r2SCAN predicts that RbTlIrF6 [P-31c] has a Bader partial charge averaged over Rb sites of 0.93 e, a Bader partial charge averaged over Tl sites of 0.91 e, a Bader partial charge averaged over Ir sites of 2.14 e and a Bader partial charge averaged over F sites of -0.66 e. r2SCAN predicts that TaNb6Rh [Amm2] has a Bader partial charge averaged over Ta sites of 0.21 e, a Bader partial charge averaged over Nb sites of 0.19 e and a Bader partial charge averaged over Rh sites of -1.38 e. r2SCAN+U gives monoclinic Co3La4O10 [P21/c, no. 14] a Bader partial charge averaged over La sites of 2.13 e, a Bader partial charge averaged over Co sites of 1.48 e and a Bader partial charge averaged over O sites of -1.30 e. r2SCAN+U predicts that monoclinic K3O6Sr2U [C2/m, no. 12] has a Bader partial charge averaged over K sites of 0.81 e, a Bader partial charge averaged over Sr sites of 1.56 e, a Bader partial charge averaged over U sites of 2.71 e and a Bader partial charge averaged over O sites of -1.38 e. r2SCAN predicts that tetragonal Au4Mg2Rh [I4/mmm, no. 139] has a Bader partial charge averaged over Mg sites of 1.62 e, a Bader partial charge averaged over Rh sites of -0.59 e and a Bader partial charge averaged over Au sites of -0.66 e. r2SCAN gives trigonal Al2Y3Zn [P-3m1, no. 164] a Bader partial charge averaged over Y sites of 1.39 e, a Bader partial charge averaged over Zn sites of -1.18 e and a Bader partial charge averaged over Al sites of -1.50 e. r2SCAN predicts that tetragonal Bi2ClLuO4 [P4/mmm, no. 123] has a Bader partial charge averaged over Lu sites of 2.27 e, a Bader partial charge averaged over Bi sites of 1.89 e, a Bader partial charge averaged over O sites of -1.32 e and a Bader partial charge averaged over Cl sites of -0.78 e. r2SCAN+U predicts that CaMoSiO5 [C2/c] has a Bader partial charge averaged over Ca sites of 1.65 e, a Bader partial charge averaged over Mo sites of 2.41 e, a Bader partial charge averaged over Si sites of 3.31 e and a Bader partial charge averaged over O sites of -1.48 e. r2SCAN+rVV10 gives trigonal Br6HgKNb [P-31c, no. 163] a Bader partial charge averaged over K sites of 0.87 e, a Bader partial charge averaged over Hg sites of 0.14 e, a Bader partial charge averaged over Nb sites of 2.13 e and a Bader partial charge averaged over Br sites of -0.52 e. r2SCAN+rVV10 gives orthorhombic AsAuSr2 [Amm2, no. 38] a Bader partial charge averaged over Sr sites of 1.39 e, a Bader partial charge averaged over Au sites of -1.20 e and a Bader partial charge averaged over As sites of -1.58 e. r2SCAN predicts that tetragonal Ag2Au4In [I4/mmm, no. 139] has a Bader partial charge averaged over Ag sites of 0.23 e, a Bader partial charge averaged over Au sites of -0.32 e and a Bader partial charge averaged over In sites of 0.83 e. r2SCAN predicts that tetragonal CaMg12 [I4/mmm, no. 139] has a Bader partial charge averaged over Ca sites of 1.33 e and a Bader partial charge averaged over Mg sites of 0.54 e. r2SCAN gives tetragonal B2Fe2Ho [I4/mmm, no. 139] a Bader partial charge averaged over Ho sites of 1.64 e, a Bader partial charge averaged over Fe sites of 0.14 e and a Bader partial charge averaged over B sites of -0.96 e. r2SCAN predicts that Sr3Ag4Sn4 [Immm] has a Bader partial charge averaged over Sr sites of 1.42 e, a Bader partial charge averaged over Ag sites of -0.57 e and a Bader partial charge averaged over Sn sites of -0.50 e. r2SCAN+rVV10 predicts that RbK3I4 [P2/c] has a Bader partial charge averaged over Rb sites of 0.82 e, a Bader partial charge averaged over K sites of 0.83 e and a Bader partial charge averaged over I sites of -0.83 e. r2SCAN gives tetragonal Al4Au3MgSr2 [P-4m2, no. 115] a Bader partial charge averaged over Sr sites of 1.38 e, a Bader partial charge averaged over Mg sites of 1.41 e, a Bader partial charge averaged over Au sites of -2.62 e and a Bader partial charge averaged over Al sites of 0.92 e.